Computed values

* V4Si2CN (space group P-3m1, trigonal): r²SCAN formation energy -0.72 eV per atom
* FeN (space group I4/mmm): WC (remark: doubtful: it includes the strain energy of another functional's geometry) formation energy -0.12 eV per atom
* Hf3ZrO2Te2 (space group P3m1): LDA (remark: doubtful: it includes the strain energy of another functional's geometry) formation energy -1.52 eV per atom
* Mo3S4Se2 (space group Cm, monoclinic): r2SCAN+rVV10 (remark: doubtful: it includes the strain energy of another functional's geometry) formation energy -0.94 eV per atom